Computed values

r2SCAN+rVV10 predicts that one H2 molecule in SiO$_2$ glass (at one cell's lowest site, centred 3.22 Å from the nearest atom of the undisturbed glass, closest contact H to O 2.97 Å, at rest) (remark: a learned potential made the glass) has a highest harmonic frequency from the guest-only partial Hessian of 4360 cm-1, a 2nd highest harmonic normal-mode frequency of the gas species with the glass network fixed of 200 cm-1 and a 3rd highest guest harmonic frequency in the frozen-host approximation of 140 cm-1.
r2SCAN+rVV10 predicts that one triplet O2 molecule in PSG with a 1:8 P:Si atomic ratio (modeled as Si$_{32}$P$_4$O$_{74}$) (at one cell's lowest site, centred 3.27 Å from the nearest atom of the undisturbed glass, closest contact O to O 3.20 Å, at rest) (remark: the glass is a bond-switching model; the search can miss sites where the gas takes an electron or reacts) has a highest harmonic frequency from the guest-only partial Hessian of 1630 cm-1, a 2nd highest harmonic normal-mode frequency of the gas species with the glass network fixed of 80 cm-1, a 3rd highest guest harmonic frequency in the frozen-host approximation of 60 cm-1, a harmonic vibrational frequency of the guest's 4th highest mode with the glass atoms frozen of 50 cm-1 and a harmonic vibrational frequency of the guest's 5th highest mode with the glass atoms frozen of 40 cm-1.
r2SCAN+rVV10 gives one Xe atom in hydrogenated amorphous silicon carbon nitride (SiCN:H) with 39 at.% H (model composition Si$_{36}$N$_{22}$C$_{28}$H$_{54}$) (at one cell's lowest site, centred 2.69 Å from the nearest atom of the undisturbed glass, closest contact Xe to H 2.78 Å, at rest) (remark: the glass is a bond-switching model) a highest harmonic frequency from the guest-only partial Hessian of 60 cm-1, a 2nd highest harmonic normal-mode frequency of the gas species with the glass network fixed of 50 cm-1 and a 3rd highest guest harmonic frequency in the frozen-host approximation of 30 cm-1.
r2SCAN+rVV10 predicts that one NH3 molecule in amorphous sp²-BN (at one cell's bottleneck, in a ring of 8 B and 8 N atoms, centred 2.24 Å from the nearest atom of the undisturbed glass, closest contact H to N 2.07 Å, at the transition state) (remark: the glass is a bond-switching model; for the intact gas, which may also react with the glass; a lower path may be missing) has a highest harmonic frequency from the guest-only partial Hessian of 3680 cm-1, a 2nd highest harmonic normal-mode frequency of the gas species with the glass network fixed of 3580 cm-1, a 3rd highest guest harmonic frequency in the frozen-host approximation of 3480 cm-1, a harmonic vibrational frequency of the guest's 4th highest mode with the glass atoms frozen of 1660 cm-1, a harmonic vibrational frequency of the guest's 5th highest mode with the glass atoms frozen of 1610 cm-1 and a harmonic vibrational frequency of the guest's 6th highest mode with the glass atoms frozen of 1160 cm-1.
r2SCAN+rVV10 predicts that one Xe atom in amorphous hydrogenated carbon (a-C:H) containing 36 at.% hydrogen (C$_{96}$H$_{54}$ model) (at one cell's lowest site, centred 2.36 Å from the nearest atom of the undisturbed glass, closest contact Xe to H 2.67 Å, at rest) (remark: the glass is a bond-switching model) has a highest harmonic frequency from the guest-only partial Hessian of 120 cm-1, a 2nd highest harmonic normal-mode frequency of the gas species with the glass network fixed of 90 cm-1 and a 3rd highest guest harmonic frequency in the frozen-host approximation of 40 cm-1.
r2SCAN+rVV10 predicts that one HF molecule in Si$_{40}$O$_{40}$N$_{18}$C$_{10}$H$_{14}$ model of amorphous SiOCN with 11 at.% hydrogen (at one cell's bottleneck, centred 2.16 Å from the nearest atom of the undisturbed glass, closest contact H to N 2.16 Å, at the transition state) (remark: the glass is a bond-switching model; for the intact gas, which may also react with the glass; the gas only turns or shifts at the saddle) has a highest harmonic frequency from the guest-only partial Hessian of 3840 cm-1, a 2nd highest harmonic normal-mode frequency of the gas species with the glass network fixed of 460 cm-1, a 3rd highest guest harmonic frequency in the frozen-host approximation of 230 cm-1, a harmonic vibrational frequency of the guest's 4th highest mode with the glass atoms frozen of 120 cm-1 and a harmonic vibrational frequency of the guest's 5th highest mode with the glass atoms frozen of 110 cm-1.
r2SCAN+rVV10 predicts that one NH3 molecule in B/P co-doped amorphous silica (3 B and 2 P per 14 Si, Si$_{28}$B$_6$P$_4$O$_{75}$ supercell) (at one cell's bottleneck, in a ring of 9 Si, 1 P and 10 O atoms, centred 2.12 Å from the nearest atom of the undisturbed glass, closest contact H to O 1.93 Å, at the transition state) (remark: the glass is a bond-switching model; a lower path may be missing) has a highest harmonic frequency from the guest-only partial Hessian of 3600 cm-1, a 2nd highest harmonic normal-mode frequency of the gas species with the glass network fixed of 3590 cm-1, a 3rd highest guest harmonic frequency in the frozen-host approximation of 3480 cm-1, a harmonic vibrational frequency of the guest's 4th highest mode with the glass atoms frozen of 1660 cm-1, a harmonic vibrational frequency of the guest's 5th highest mode with the glass atoms frozen of 1650 cm-1 and a harmonic vibrational frequency of the guest's 6th highest mode with the glass atoms frozen of 1160 cm-1.
r2SCAN+rVV10 predicts that one H2 molecule in hydrogenated amorphous silicon carbon nitride (SiCN:H) with 21 at.% H (model composition Si$_{46}$N$_{32}$C$_{26}$H$_{28}$) (at one cell's bottleneck, in a ring of 9 Si, 4 C and 5 N atoms, centred 1.55 Å from the nearest atom of the undisturbed glass, closest contact H to H 1.71 Å, at the transition state) (remark: the glass is a bond-switching model; for the intact gas, which may also react with the glass) has a highest harmonic frequency from the guest-only partial Hessian of 4450 cm-1, a 2nd highest harmonic normal-mode frequency of the gas species with the glass network fixed of 790 cm-1, a 3rd highest guest harmonic frequency in the frozen-host approximation of 660 cm-1, a harmonic vibrational frequency of the guest's 4th highest mode with the glass atoms frozen of 460 cm-1 and a harmonic vibrational frequency of the guest's 5th highest mode with the glass atoms frozen of 380 cm-1.
r2SCAN+rVV10 gives one CO2 molecule in a-SiC:H with 42 at.% H (modeled as Si$_{40}$C$_{44}$H$_{60}$) (at one cell's bottleneck, centred 1.73 Å from the nearest atom of the undisturbed glass, closest contact O to H 2.02 Å, at the transition state) (remark: the glass is a bond-switching model; for the intact gas, which may also react with the glass) a highest harmonic frequency from the guest-only partial Hessian of 2400 cm-1, a 2nd highest harmonic normal-mode frequency of the gas species with the glass network fixed of 1350 cm-1, a 3rd highest guest harmonic frequency in the frozen-host approximation of 580 cm-1, a harmonic vibrational frequency of the guest's 4th highest mode with the glass atoms frozen of 540 cm-1, a harmonic vibrational frequency of the guest's 5th highest mode with the glass atoms frozen of 290 cm-1 and a harmonic vibrational frequency of the guest's 6th highest mode with the glass atoms frozen of 240 cm-1.
r2SCAN+rVV10 gives one H2O molecule in a-SiO$_2$ with OH:Si = 1:6 (Si$_{36}$O$_{75}$H$_6$ cell) (at one cell's lowest site, centred 2.56 Å from the nearest atom of the undisturbed glass, closest contact O to H 1.72 Å, at rest) (remark: the glass is a bond-switching model) a highest harmonic frequency from the guest-only partial Hessian of 3710 cm-1, a 2nd highest harmonic normal-mode frequency of the gas species with the glass network fixed of 3640 cm-1, a 3rd highest guest harmonic frequency in the frozen-host approximation of 1620 cm-1, a harmonic vibrational frequency of the guest's 4th highest mode with the glass atoms frozen of 620 cm-1, a harmonic vibrational frequency of the guest's 5th highest mode with the glass atoms frozen of 580 cm-1 and a harmonic vibrational frequency of the guest's 6th highest mode with the glass atoms frozen of 380 cm-1.
r2SCAN+rVV10 gives one CO2 molecule in a-SiOC (9 at.% C, H-free, Si$_{42}$C$_{10}$O$_{64}$ supercell) (at one cell's bottleneck, in a ring of 10 Si, 1 C and 9 O atoms, centred 2.43 Å from the nearest atom of the undisturbed glass, closest contact C to O 2.52 Å, at the transition state) (remark: the glass is a bond-switching model; for the intact gas, which may also react with the glass) a highest harmonic frequency from the guest-only partial Hessian of 2410 cm-1, a 2nd highest harmonic normal-mode frequency of the gas species with the glass network fixed of 1350 cm-1, a 3rd highest guest harmonic frequency in the frozen-host approximation of 640 cm-1, a harmonic vibrational frequency of the guest's 4th highest mode with the glass atoms frozen of 630 cm-1, a harmonic vibrational frequency of the guest's 5th highest mode with the glass atoms frozen of 300 cm-1 and a harmonic vibrational frequency of the guest's 6th highest mode with the glass atoms frozen of 160 cm-1.
r2SCAN+rVV10 predicts that one H2O molecule in Ta$_2$O$_5$ glass (at one cell's bottleneck, in a ring of 7 Ta and 7 O atoms, centred 1.98 Å from the nearest atom of the undisturbed glass, closest contact H to O 1.80 Å, at the transition state) (remark: a learned potential made the glass; bonds of the glass change; for the intact gas, which may also react with the glass; one of the path's saddles is unconfirmed, so the barrier may be too low; a lower path may be missing) has a harmonic vibrational frequency of the guest's 7th highest mode with the glass atoms frozen of 230 cm-1 and a harmonic vibrational frequency of the guest's 8th highest mode with the glass atoms frozen of 190 cm-1.
r2SCAN+rVV10 predicts that one Ar atom in Si$_3$N$_4$ glass (at one cell's lowest site, centred 2.55 Å from the nearest atom of the undisturbed glass, closest contact Ar to N 2.68 Å, at rest) (remark: a learned potential made the glass) has a highest harmonic frequency from the guest-only partial Hessian of 250 cm-1, a 2nd highest harmonic normal-mode frequency of the gas species with the glass network fixed of 210 cm-1 and a 3rd highest guest harmonic frequency in the frozen-host approximation of 130 cm-1.
r2SCAN+rVV10 gives one Kr atom in methyl-terminated OSG (SiCOH) with Me/Si ≈ 0.67 (Si$_{27}$C$_{18}$O$_{45}$H$_{54}$ cell) (at one cell's lowest site, centred 2.77 Å from the nearest atom of the undisturbed glass, closest contact Kr to H 2.90 Å, at rest) (remark: the glass is a bond-switching model) a highest harmonic frequency from the guest-only partial Hessian of 60 cm-1, a 2nd highest harmonic normal-mode frequency of the gas species with the glass network fixed of 60 cm-1 and a 3rd highest guest harmonic frequency in the frozen-host approximation of 40 cm-1.
r2SCAN+rVV10 gives one NH3 molecule in hydrogenated amorphous silicon (a-Si:H) containing 10% hydrogen (H$_{12}$Si$_{108}$ supercell) (at one cell's bottleneck, centred 1.01 Å from the nearest atom of the undisturbed glass, closest contact N to Si 1.89 Å, at the transition state) (remark: a learned potential made the glass; bonds of the glass change; for the intact gas, which may also react with the glass; the gas only turns or shifts at the saddle; the barrier is only a lower bound for its path; a lower path may be missing; the top is approximate, as no saddle converged) a harmonic vibrational frequency of the guest's 7th highest mode with the glass atoms frozen of 790 cm-1, a harmonic vibrational frequency of the guest's 8th highest mode with the glass atoms frozen of 740 cm-1, a harmonic vibrational frequency of the guest's 9th highest mode with the glass atoms frozen of 490 cm-1, a harmonic vibrational frequency of the guest's 10th highest mode with the glass atoms frozen of 220 cm-1 and a harmonic vibrational frequency of the guest's 11th highest mode with the glass atoms frozen of 170 cm-1.
r2SCAN+rVV10 gives one CH4 molecule in hydrogenated amorphous silicon nitride (SiN:H) with 20% H (modelled as Si44N62H26) (at one cell's bottleneck, in a ring of 6 Si and 6 N atoms, centred 1.58 Å from the nearest atom of the undisturbed glass, closest contact H to H 1.75 Å, at the transition state) (remark: the glass is a bond-switching model) a harmonic vibrational frequency of the guest's 7th highest mode with the glass atoms frozen of 1360 cm-1, a harmonic vibrational frequency of the guest's 8th highest mode with the glass atoms frozen of 1290 cm-1, a harmonic vibrational frequency of the guest's 9th highest mode with the glass atoms frozen of 1160 cm-1, a harmonic vibrational frequency of the guest's 10th highest mode with the glass atoms frozen of 800 cm-1, a harmonic vibrational frequency of the guest's 11th highest mode with the glass atoms frozen of 710 cm-1 and a harmonic vibrational frequency of the guest's 12th highest mode with the glass atoms frozen of 560 cm-1.
r2SCAN+rVV10 predicts that one NH3 molecule in OSG (SiCOH) with one methyl group per three Si atoms (modeled as Si$_{30}$C$_{10}$O$_{55}$H$_{30}$) (at one cell's lowest site, centred 2.63 Å from the nearest atom of the undisturbed glass, closest contact H to O 2.51 Å, at rest) (remark: the glass is a bond-switching model) has a harmonic vibrational frequency of the guest's 7th highest mode with the glass atoms frozen of 280 cm-1, a harmonic vibrational frequency of the guest's 8th highest mode with the glass atoms frozen of 240 cm-1, a harmonic vibrational frequency of the guest's 9th highest mode with the glass atoms frozen of 130 cm-1, a harmonic vibrational frequency of the guest's 10th highest mode with the glass atoms frozen of 120 cm-1 and a harmonic vibrational frequency of the guest's 11th highest mode with the glass atoms frozen of 80 cm-1.
r2SCAN+rVV10 predicts that one Ne atom in Si$_{22}$C$_{22}$O$_{33}$H$_{66}$ model of organosilicate glass (SiCOH) with a methyl-to-silicon ratio of 1 (at one cell's bottleneck, centred 1.44 Å from the nearest atom of the undisturbed glass, closest contact Ne to H 2.37 Å, at the transition state) (remark: the glass is a bond-switching model) has a highest harmonic frequency from the guest-only partial Hessian of 190 cm-1 and a 2nd highest harmonic normal-mode frequency of the gas species with the glass network fixed of 110 cm-1.
r2SCAN+rVV10 gives one He atom in amorphous AlN (at one cell's bottleneck, in a ring of 4 Al and 4 N atoms, centred 1.69 Å from the nearest atom of the undisturbed glass, closest contact He to Al 1.82 Å, at the transition state) (remark: a learned potential made the glass) a highest harmonic frequency from the guest-only partial Hessian of 910 cm-1 and a 2nd highest harmonic normal-mode frequency of the gas species with the glass network fixed of 590 cm-1.
r2SCAN+rVV10 gives one Ar atom in FSG dielectric (SiOF) with [F] = 7 at.% (Si$_{36}$F$_8$O$_{68}$) (at one cell's lowest site, centred 3 Å from the nearest atom of the undisturbed glass, closest contact Ar to F 3.08 Å, at rest) (remark: the glass is a bond-switching model) a highest harmonic frequency from the guest-only partial Hessian of 80 cm-1, a 2nd highest harmonic normal-mode frequency of the gas species with the glass network fixed of 60 cm-1 and a 3rd highest guest harmonic frequency in the frozen-host approximation of 20 cm-1.